First-principles data

Formula	Case	Functional	Remark	Smallest-magnitude principal value of the ¹³⁹La hyperfine tensor [MHz]	¹³⁹La A-tensor principal component (intermediate in magnitude) [MHz]	Largest-magnitude principal value of the HFC tensor A(¹³⁹La) [MHz]
hexagonal lanthanum oxide	$\mathrm{Y_{La}}$–$\mathrm{Y_{La}}$ pair, charge +1, spin 1/2, about Cs symmetry, nucleus: La with 7 O at 2.31 to 3.07 Å, 3.07 Å from the atom with the most spin, mean of 2 alike	DFT-HSE06	the isotropic part lacks core polarization	2.03	-8.67	-8.91